First-principles data

Crystal & Symmetry & Case & Theory & Remark & Result & observed \\
\hline
CsCrAs2S7 & C2 & - & DFT (PBEsol) & not the ground state & directionally averaged hole effective mass (harmonic mean) 3.364 m_0; highest spin magnetic moment among all atomic sites 2.603 μ_B & - \\
V2Pt3 & Immm & at 4.5 GPa & DFT-LDA & - & density of states within about 0.2 eV of the Fermi energy 0.823 states/eV per atom & - \\
CuAl2PSe2 & I-4m2 & - & PET-MAD-S 1.6+D3(BJ) (machine-learned potential) & without LO-TO splitting & top zone-centre optical mode 442 cm⁻¹ & - \\
Sc6Sn2As & P-62m & - & PET-MAD-S 1.6 (machine-learned potential) & - & GH 40.07 GPa; E_Hill 101.3 GPa; second-order elastic constant C11 125.1 GPa; second-order elastic constant C12 40.60 GPa; second-order elastic constant C13 56.04 GPa; second-order elastic constant C33 92.51 GPa & - \\
CaEuFe4Si4 & Cmmm & -3% biaxial strain in the (010) plane, other dimensions held & r2SCAN meta-GGA & doubtful: it relaxed to a cell whose proportions differ from the given one's by over 8% & calculated band gap Eg 0.0 eV & - \\
cubic Mg2Ge & - & - & PBEsol+D3(BJ) & - & optical absorption threshold at 10 per micron 1.876 eV; reflectance at 589 nm 53.20 %; RI at 589 nm 6.043; extinction coefficient κ (λ = 589 nm) 1.430; RI at 193 nm 0.448; extinction coefficient κ (λ = 193 nm) 2.135 & refractive index = 3.73 \\
KScO2 & P6_3/mmc & at 10 GPa & DFT (PBEsol) & - & volume per atom 12 Å³/atom & - \\
IrAu5 & C2/m & - & HSE06 hybrid DFT & - & net magnetic moment μ 0.1 Bohr magnetons per atom & - \\
CoPtPd2Si5 & P3m1 & +3% uniaxial strain along [0001] & DFT (PBEsol) & doubtful & strain energy per atom 4.771 meV/atom & - \\
HgZnSTe & R3m & - & vdW-DF2 & - & volume per atom 31 Å³/atom & - \\
PdN2F14 & I4/m & +1.5% biaxial strain in the (001) plane & DD-RSH-CAM & - & calculated band gap Eg 9.6 eV & - \\
B4N2PSb & Cm & -3% biaxial strain in the (100) plane & r²SCAN-L & - & density of states within about 0.2 eV of the Fermi energy 0.100 states/eV per atom & - \\
C8H9IN2O3 & P-1 & - & r²SCAN+D4 & - & calculated band gap Eg 3.4 eV & - \\
Sc5AlGaN7 & R3m & - & PET-OMat-S (machine-learned potential) & - & GH 130.1 GPa; E_Hill 319.5 GPa; second-order elastic constant C11 392.6 GPa; second-order elastic constant C12 112.5 GPa; second-order elastic constant C13 80.17 GPa; second-order elastic constant C33 431.3 GPa & - \\
Cs2NiRhS4 & P2/c & - & HSE12 & - & highest spin magnetic moment among all atomic sites 1.404 μ_B & - \\
PdF3 & R-3c & +3.6% biaxial strain in the (10-10) plane & r2SCAN meta-GGA & - & density of states within about 0.2 eV of the Fermi energy 0.546 states/eV per atom; average in-plane stress (tensile positive) 2.908 GPa & - \\
LaGaN2 & P3121 & -1.2% uniaxial strain along [0001] & DFT (PBEsol) & - & directionally averaged hole effective mass (harmonic mean) 1.314 m_0; strain energy per atom 1.153 meV/atom; σ (uniaxial, tension positive) -2.005 GPa & - \\
CoPt & P4/nmm & - & EAM (force field) & - & GH 66.15 GPa; E_Hill 180.2 GPa; second-order elastic constant C11 340.2 GPa; second-order elastic constant C12 172.8 GPa; second-order elastic constant C13 194.8 GPa; second-order elastic constant C33 217.3 GPa & CoPt (phase not stated): Young's modulus = 196.13 GPa (tempered after quenching, partly ordered) \\
TaIr & Pm-3m & - & PET-OMat-S (machine-learned potential) & doubtful: the cell is unstable against strain in DFT & second-order elastic constant C11 50.99 GPa; second-order elastic constant C12 345.9 GPa; second-order elastic constant C44 29.19 GPa & - \\
RuPtNi4Si6 & Pmm2 & - & DFT (PBEsol) & - & volume per atom 12 Å³/atom & - \\
Cd5ZnS3Se3 & P3m1 & -2.25% biaxial strain in the (10-10) plane, other dimensions held & DFT (PBEsol) & - & directionally averaged hole effective mass (harmonic mean) 0.248 m_0; strain energy per atom 12.04 meV/atom; average in-plane stress (tensile positive) -3.219 GPa & - \\
CaMnAl6 & P4/mmm & - & HSE06 hybrid DFT & doubtful & volume per atom 20 Å³/atom & - \\
Ta2Ag3 & I4/mmm & - & MACE-MPA-0 (machine-learned potential) & - & E_form 0.3 eV per atom & - \\
Mg2CuAlTe4 & I-42m & - & vdW-DF & - & E_form -0.7 eV per atom & - \\